compound	symmetry	case	functional	calculated VBM–CBM gap [eV]
Li3Tl	Fm-3m, cubic	pressure: 1.5 GPa	HSE06	0.00
CsCuCdS2	Cmme	-	TPSS	2.15
CdF6Pb	R-3, rhombohedral	-	PBEsol	1.67
Li2SiSe3	Cc	on the lattice of Li2SiS3	DD-r2SCANH+SOC	3.68